Calculated properties

| Crystal | Case | Method | Zero-point energy [eV] |
|---|---|---|---|
| gaseous Zn(OEt)2 | name: diethoxozinc | ωB97X-D3(BJ) | 3.823 |